Compound & System & Theory & Strain normal to the (110) plane [%] \\
\hline
stannite-type Cu2CdSnTe4 & under biaxial strain of +2.4% in the (110) plane & r2SCAN & -1.767 \\